Computed values

## amorphous Sn55Ga25In20 oxide
r2SCAN with HSE06's shift results
remark: a learned potential made the glass
n(633 nm): 2.053

## amorphous Ga40Zn36In24 oxide
r2SCAN with HSE06's shift results
remark: a learned potential made the glass
n(633 nm): 2.013

## glassy Ga₀.₄₅Al₀.₂₇Zn₀.₁₈Si₀.₁O₁.₄₆
r2SCAN with HSE06's shift results
remark: a learned potential made the glass
n(633 nm): 1.785

## glassy Ga₀.₃₅Sn₀.₃₅In₀.₃O₁.₆₇₅
r2SCAN with HSE06's shift results
remark: a learned potential made the glass
n(633 nm): 2.031

## glassy Si₀.₅₃H₀.₂₆N₀.₁₁C₀.₁ (2.254 g/cc)
r2SCAN with HSE06's shift results
remark: a learned potential made the glass; this method failed a lab check: refractive index
n(633 nm): 3.056

## glassy Zn₀.₄₆In₀.₂₆Si₀.₁₅Mg₀.₁₃O₁.₂₈
r2SCAN with HSE06's shift results
remark: a learned potential made the glass
n(633 nm): 1.919

## glassy In₀.₄₅Sn₀.₃₄Ga₀.₂₁O₁.₆₇
r2SCAN with HSE06's shift results
remark: a learned potential made the glass
n(633 nm): 2.070

## amorphous Sn50Si23Al22Zr5 oxide
r2SCAN with HSE06's shift results
remark: a learned potential made the glass
n(633 nm): 1.854

## amorphous Sn58Zn42 oxide
r2SCAN with HSE06's shift results
remark: a learned potential made the glass
n(633 nm): 2.092

## glassy B₃₄C₄₅N₂₁ (3.289 g/cc)
r2SCAN with HSE06's shift results
remark: a learned potential made the glass; this method failed a lab check: refractive index
n(633 nm): 2.779

## amorphous Si64H36 at 1.860 g/cm³
r2SCAN with HSE06's shift results
remark: a learned potential made the glass; this method failed a lab check: refractive index
n(633 nm): 3.197

## glassy Si₀.₁₉B₀.₃₈C₀.₄₃ (2.527 g/cc)
r2SCAN with HSE06's shift results
remark: a learned potential made the glass; this method failed a lab check: refractive index
n(633 nm): 2.906

## glassy In₀.₄Sn₀.₃₇Zn₀.₂₃O₁.₅₇
r2SCAN with HSE06's shift results
remark: a learned potential made the glass
n(633 nm): 2.112

## glassy Zn₀.₅₂Ga₀.₃₆In₀.₁₂O₁.₂₄
r2SCAN with HSE06's shift results
remark: a learned potential made the glass
n(633 nm): 1.998

## glassy O₇Si₉₃ (2.470 g/cc)
r2SCAN with HSE06's shift results
remark: a learned potential made the glass; this method failed a lab check: refractive index
n(633 nm): 4.205

## glassy In₀.₇₇Hf₀.₁₆Ga₀.₀₇O₁.₅₈
r2SCAN with HSE06's shift results
remark: a learned potential made the glass
n(633 nm): 2.082

## glassy Zn₀.₄₉In₀.₃₅Ga₀.₁₆O₁.₂₅₅
r2SCAN with HSE06's shift results
remark: a learned potential made the glass
n(633 nm): 2.101

## amorphous In43Ga31Zn26 oxide
r2SCAN with HSE06's shift results
remark: a learned potential made the glass
n(633 nm): 2.040

## glassy Si₀.₅₁La₀.₃₆Al₀.₁₃O₁.₇₅₅
r2SCAN with HSE06's shift results
remark: a learned potential made the glass
n(633 nm): 1.738

## amorphous In57Ge22Sn13Si8 oxide
r2SCAN with HSE06's shift results
remark: a learned potential made the glass
n(633 nm): 1.984

## glassy Zn₀.₆₈Ga₀.₂₃W₀.₀₉O₁.₂₉₅
r2SCAN with HSE06's shift results
remark: a learned potential made the glass
n(633 nm): 2.002

## amorphous Zn42Zr30In28 oxide
r2SCAN with HSE06's shift results
remark: a learned potential made the glass
n(633 nm): 2.094

## amorphous Sn31Zr27Ga23In19 oxide
r2SCAN with HSE06's shift results
remark: a learned potential made the glass
n(633 nm): 2.066

## amorphous In54Sn32Ga14 oxide
r2SCAN with HSE06's shift results
remark: a learned potential made the glass
n(633 nm): 2.082

## glassy Zn₀.₆₄In₀.₃₆O₁.₁₈
r2SCAN with HSE06's shift results
remark: a learned potential made the glass
n(633 nm): 2.173

## glassy Sn₀.₆₇Ga₀.₁₉Zn₀.₁₄O₁.₇₆₅
r2SCAN with HSE06's shift results
remark: a learned potential made the glass
n(633 nm): 2.054

## glassy In₀.₅₃Zn₀.₃₆Mg₀.₁₁O₁.₂₆₅
r2SCAN with HSE06's shift results
remark: a learned potential made the glass
n(633 nm): 2.118

## glassy In₀.₅₃Ga₀.₃₇Zr₀.₁O₁.₅₅
r2SCAN with HSE06's shift results
remark: a learned potential made the glass
n(633 nm): 2.035

## amorphous B45N38H17 at 2.415 g/cm³
r2SCAN with HSE06's shift results
remark: a learned potential made the glass; this method failed a lab check: refractive index
n(633 nm): 2.230

## amorphous 87.1SiO2·7.5Na2O·5.4TiO2
r2SCAN with HSE06's shift results
remark: a learned potential made the glass
n(633 nm): 1.506

## glassy Sn₀.₅₆Zn₀.₃₁Mg₀.₁₃O₁.₅₆
r2SCAN with HSE06's shift results
remark: a learned potential made the glass
n(633 nm): 2.034

## glassy Si₀.₅₄H₀.₄₆ (1.848 g/cc)
r2SCAN with HSE06's shift results
remark: a learned potential made the glass; this method failed a lab check: refractive index
n(633 nm): 2.967